A (001) slab of platinum digermanide (space group Pnnm) (5.8 Å film) was studied in DFT-LDA (remark: doubtful), where its mean density of states in a window of roughly ±0.2 eV centred on E<sub>F</sub> equals 0.452 states/eV per atom.
A (100) slab of tungsten digermanide (space group I4/mmm) (8.3 Å film) was studied in rVV10, where its mean density of states in a window of roughly ±0.2 eV centred on E<sub>F</sub> equals 0.520 states/eV per atom.
Within AM05, the (0001) surface of NaBi3 (space group P63/mmc) (8.4 Å film) is found to have a mean density of states in a window of roughly ±0.2 eV centred on E<sub>F</sub> of 0.381 states/eV per atom.
Within RPBE, a (100) slab of VNbO<sub>4</sub> (space group I-4m2) (3.9 Å film) is found to have a mean density of states in a window of roughly ±0.2 eV centred on E<sub>F</sub> of 0.407 states/eV per atom, a near-E<sub>F</sub> spin polarization of 74.25 % and a maximum atom-resolved spin moment of 1.476 μ_B.
Within DFT-LDA, the (110) surface of MnZnS2 (space group P4/mmm) (7.3 Å film) is found to have a mean density of states in a window of roughly ±0.2 eV centred on E<sub>F</sub> of 0.404 states/eV per atom, a near-E<sub>F</sub> spin polarization of -5.10 % and a maximum atom-resolved spin moment of 3.805 μ_B.
A (001) slab of orthorhombic iridium monosilicide (12.6 Å film) was studied in DFT (PBE), where its mean density of states in a window of roughly ±0.2 eV centred on E<sub>F</sub> equals 0.478 states/eV per atom.
TiS2 (space group P-3m1) was studied in DFT (PBE) (remark: doubtful), where its mean density of states in a window of roughly ±0.2 eV centred on E<sub>F</sub> equals 0.180 states/eV per atom.
A (11-20) slab of LiIr (space group P-6m2) (5.3 Å film) was studied in DFT-LDA, where its mean density of states in a window of roughly ±0.2 eV centred on E<sub>F</sub> equals 0.746 states/eV per atom.
A (110) slab of ZrTiSi<sub>4</sub> (space group F222) (4.2 Å film) was studied in r2SCAN meta-GGA, where its mean density of states in a window of roughly ±0.2 eV centred on E<sub>F</sub> equals 0.350 states/eV per atom.
Within MS2, a (0001) slab of Li<sub>3</sub>Ga<sub>2</sub> (space group R-3m) (4.6 Å film) is found to have a mean density of states in a window of roughly ±0.2 eV centred on E<sub>F</sub> of 0.548 states/eV per atom.
The (001) surface of In (space group I4/mmm) (6.9 Å film) was studied in DFT (PBE) (remark: doubtful), where its mean density of states in a window of roughly ±0.2 eV centred on E<sub>F</sub> equals 0.551 states/eV per atom.
Within PBEsol+D3(BJ), a (110) slab of beta-brass (CuZn) (space group Pm-3m) (14.7 Å film) is found to have a mean density of states in a window of roughly ±0.2 eV centred on E<sub>F</sub> of 0.302 states/eV per atom.